DFT results

compound	system	functional	remark	result
TiN(111) with a mixed O/OH termination (O:OH = 2:1) filling all sites of the next N layer	F atom (bonded to Hf; accepting an H bond from O; one of 3 alike) of intact adsorbed HfF4, adsorbate coverage of 1.08 per nm²	r2SCAN on r2SCAN+rVV10 geometries	an idealized termination	ground-state Bader charge of F -0.71 e; net Bader charge of the core-ionized fluorine atom, core-hole charge included 0.02 e; Bader electrons gained by the adsorbate upon core-hole creation (overestimates the charge transfer) 0.33
amorphous phase of In-Ga-Zn-O with 4:2:3 cation stoichiometry	O atom (bonded to 2 In and 1 Zn; 2.91 Å from the defect) at an O vacancy holding two H (charge +2; as one H on metal and a hydroxyl; the missing O was bonded to 1 In, 1 Ga and 2 Zn; nearest metals Ga at 1.8 Å, Zn at 2.1 Å, In at 2.5 Å, Zn at 2.9 Å and Zn at 3.5 Å)	r2SCAN	not checked against measurements; a learned potential made the glass; without the cell's charged background, about 0.2 eV higher per unit of positive charge; with the core hole its sign may differ	ΔE_B(O 1s, initial state) with respect to the pristine-film O average -0.11 eV; initial-state O 1s core-level binding energy shift relative to the same atom in the defect-free structure 0.21 eV
Sn segregated at the fcc Rh Σ5 (310)[001] symmetric tilt GB	dopant on Rh site, 4.38 dopant atoms/nm²	LAK + Landauer transport	the same calculation in r2SCAN missed its lab check on pure metals' clean boundaries; the solute changed the boundary's structure; may not be converged	excess specific resistance relative to the clean boundary 0.122 fΩ m²; specific resistance 0.624 fΩ m²; mean electron reflection probability 59.8 %; ballistic Landauer conductance per unit area 0.9575 ×10¹⁵ S/m²
NiCp adsorbed on Ni/Si-terminated NiSi(010) (axes b < a < c)	-	optB88-vdW//rev-vdW-DF2	the same calculation in rev-vdW-DF2 missed its lab check	formation energy (reference species: Ni(s), CH4(g), H2(g)) 4.13 eV
w-Al0.75Sc0.25N:B with B at 8.33% of cation sites	(0001) film, ε_xx = ε_yy = -3%, single SQS cell (Al32Sc12B4N48)	r2SCAN+rVV10	-	average QTAIM atomic charge of Al 2.50 e; average QTAIM atomic charge of B 2.26 e; average QTAIM atomic charge of Sc 1.87 e; average QTAIM atomic charge of N -2.32 e
Ru(0001) with 1 ML of H in fcc sites	C atom (in C11H24N3Zr, which has no bond to the surface; bonded to 3 H and N; C-N 1.45 Å; one of 5 alike) of reacted ZrCp(NMe2)3 (turned into C11H24N3Zr (with H from the slab, with no bond to the surface)), adsorbate coverage of 0.99 per nm²	RPBE ΔSCF on r2SCAN+rVV10 geometries	not checked against measurements; other products may be lower; the hole is probably overscreened in this small cell; a charge-transfer final state, so the main line may lie higher	C 1s binding energy shift relative to C bonded to 3 H and N in gas-phase CpZr(NMe2)3, with the work function of the adsorbate-free surface added 0.62 eV
single Ru atom on suspended h-BN monolayer containing one Stone-Wales (5-7-7-5) defect	at the highest point of the minimum-energy path through the sheet	r2SCAN+rVV10	the atom heals the defect	height above the mid-plane of the sheet -0.04 Å; Ru Bader charge 0.89 e; Hirshfeld atomic spin moment, Ru 1.42 μB; total spin moment of the cell 2 μB; r_min(Ru–N) 1.90 Å; r_min(Ru–B) 1.96 Å
OH-terminated amorphous TiO2 (4.1 OH nm⁻²)	reaction O-H* + Ti(NMe2)4 → O-Ti(NMe2)3* + HNMe2 (Ti(NMe2)4 = tetrakis(dimethylamido)titanium) at a full inhibitor layer of butanethiol (bound by BuSH + OH* → C4H9S* + H2O; 2.7 per nm²), surface cell area 1.46 nm²	rev-vdW-DF2//r2SCAN+rVV10	not checked against measurements; a surface atom is drawn up, over an unknown barrier; one patch of a glass that a learned potential made	reaction energy to the adsorbed products, relative to the separated reactants -1.25 eV
reaction ZrI4* + SiCl3* → ZrI3* + SiCl3I* on Si-terminated ZrSi2(021) (axes c < a < b)	-	r2SCAN+rVV10//rev-vdW-DF2	the same calculation in rev-vdW-DF2 missed its lab check; close to its periodic image, so may depend on the cell's size; the top lies below the separated reactants or products	barrier height from the separately adsorbed reactants 0.71 eV
the gas-phase dissociative electron attachment e⁻ + Mo(NtBu)2H → Mo(NtBu)2 + H⁻	-	ωB97M-V//ωB97X-D3(BJ)	not checked against measurements; a ground state's spin is unsure	thermochemical reaction threshold ΔE(0 K) 2.37 eV
m-ZrO2	Rh-for-Zr substitution, global-minimum configuration found for each charge state	r2SCAN	not checked against measurements	minimum principal component of the elastic dipole tensor, charge state -1, Fermi level at the valence band maximum (positive for expansion) -8.1 eV; P_2 (principal elastic dipole components ordered P_1 ≤ P_2 ≤ P_3, positive = expansive), q = -1, E_F = E_VBM -0.3 eV; largest principal value of the elastic dipole tensor in charge state -1 with the Fermi level at the VBM (positive for lattice expansion) 4.9 eV
OH-terminated amorphous HfO2 (6.7 OH nm⁻²)	reaction O-H* + Ru(tmm)(CO)3 → O-Ru(CO)3(tmm·H)* (Ru(tmm)(CO)3 = tricarbonyl(trimethylenemethane)ruthenium) at a full inhibitor layer of aniline (bound by aniline + OH* → C6H6N* + H2O; 4.2 per nm²), cell footprint 1.19 nm², gas pressure set to 10 Pa	transition-state theory on HSE06-D3(BJ)//r2SCAN+rVV10	not checked against measurements; from a constrained structure, not a true saddle; one patch of a glass that a learned potential made; with estimated vibrations	log10 of the forward rate constant from the adsorbed state (s⁻¹) at 250 °C -35.9